## WNbS4 (Cm), 2D form, 2-layer-thick film
optB86b-vdW results
E_vac − EF: 6.1 eV

## GePtS2Se2, antimony at the selenium position (Sb_Se) in a sheet, 1 out of 12
DFT-PBEsol results
remark: doubtful
E_vac − EF: 5.7 eV

## rock-salt LaSb, (001) slab, 16.4 Å thick film
rev-vdW-DF2 results
E_vac − EF: 4.1 eV

## AlSb, (110) film, about 9 Å thick, with N for the outermost Sb
DFT-PBEsol results
E_vac − EF: 4.8 eV

## CuAl2, film with its surfaces parallel to the (100) planes, approximately 9 Å thick, with In on the outermost Al sites
DFT-r2SCAN results
remark: doubtful
E_vac − EF: 4.2 eV

## TaNbC2 (P-6m2), (11-20) surface, 7.4 Å film
revPBE results
E_vac − EF: 3.9 eV

## CuAgS2 (P21/c), (010) slab, 9.3 Å thick film
DFT-PBE results
E_vac − EF: 5.5 eV

## Al2CuMg, film with its surfaces parallel to the (001) planes, approximately 11 Å thick, with In on the outermost Al sites
DFT (LDA) results
E_vac − EF: 4.4 eV

## ordered NbAs0.5P0.5 (Imm2), (010) slab, 5.1 Å thick film
DFT-r2SCAN results
E_vac − EF: 4.4 eV

## Al2CuCo (P4/mmm), (110) slab, 8.0 Å thick film
PW91 results
E_vac − EF: 4.7 eV

## MoW2 (Fmmm), (001) slab, 13.5 Å thick film
DFT-PBE results
E_vac − EF: 4.8 eV

## ReSTe (F-43m), (001) slab, 15.3 Å thick film
DFT-HSE06 results
E_vac − EF: 4.8 eV

## MoSe2, vanadium at the molybdenum position in a sheet, 14.3% V substitution
DFT (LDA) results
E_vac − EF: 5.5 eV

## L12 Pd3Ti (Pm-3m), (111) slab, 6.7 Å thick film
DFT-PBE results
E_vac − EF: 4.9 eV

## WTiSi4 (F222), (110) slab, 8.1 Å thick film
DFT-PBE results
E_vac − EF: 4.3 eV

## orthorhombic MoGe2, (100) slab, 12.6 Å thick film
DFT-r2SCAN results
E_vac − EF: 4.9 eV

## C, 2D form
DFT-PBE results
E_vac − EF: 4.2 eV

## MgIn (P4/mmm), (110) surface, 6.9 Å film
DFT (LDA) results
E_vac − EF: 4.1 eV

## KZn2Ga2 (P4/nmm), (100) surface, 4.4 Å film
DFT (LDA) results
E_vac − EF: 2.9 eV

## Cu3Au-type Ir3Zr, (111) slab, 6.9 Å thick film
DFT (LDA) results
E_vac − EF: 4.9 eV

## TiNiGe2 (Pmn21), (010) surface, 11.5 Å film
DFT-PBEsol results
E_vac − EF: 4.0 eV

## CuAsS, (001) film, about 11 Å thick
DFT-PBEsol results
E_vac − EF: 4.9 eV

## AlZn2Mn3 (P4/mmm), (110) slab, 5.8 Å thick film
DFT-PBE results
E_vac − EF: 4.3 eV

## RhGe, film with its surfaces parallel to the (100) planes, approximately 9 Å thick, with Sb on the outermost Ge sites
DFT-PBE results
E_vac − EF: 4.4 eV

## Mo2WSi6 (C222), (001) slab, 6.6 Å thick film
DFT-PBEsol results
E_vac − EF: 4.3 eV

## TaTiGe2Si2 (F222), (110) slab, 6.3 Å thick film
DFT-r2SCAN results
E_vac − EF: 4.7 eV

## MoW2Si6 (C222), (001) slab, 19.8 Å thick film
DFT-PBE results
E_vac − EF: 4.3 eV

## CoNiSi2 (P21), (001) surface, 13.3 Å film
DFT-PBE results
E_vac − EF: 4.8 eV

## PbSc2, film with its surfaces parallel to the (10-10) planes, approximately 9 Å thick, with Y on the outermost Sc sites
WC results
E_vac − EF: 3.2 eV

## CdSe, film with its surfaces parallel to the (110) planes, approximately 8 Å thick, with Te on the outermost Se sites
DFT (LDA) results
E_vac − EF: 5.0 eV

## Al3CuAg (P3m1), (11-20) slab, 8.4 Å thick film
DFT-PBEsol results
E_vac − EF: 4.5 eV

## NbTiC2 (P4/mmm), (110) slab, 6.6 Å thick film
DFT-PBEsol results
E_vac − EF: 3.8 eV